With r²SCAN, we obtain for ReIrB2 (Imm2) a TDDFT reflectance at 58.4 nm of 39.2 %, a TDDFT reflectance at 30.4 nm of 1.35 %, an absorption length at 58.4 nm (TDDFT) of 4.6 nm and an absorption length at 30.4 nm (TDDFT) of 21.2 nm.